First-principles data

Calculations on MgSiTe4Tl2 in I-42m with HSEsol yield a calculated minimum direct band gap of 0.90 eV, a calculated Eg (with SOC) of 0.67 eV, a theoretical density of 6.63 g cm⁻³ and an energy relative to competing phases of -17 meV atom⁻¹.

With r2SCAN meta-GGA, we obtain for F6RbTa in P63/mmc a calculated minimum direct band gap of 7.22 eV.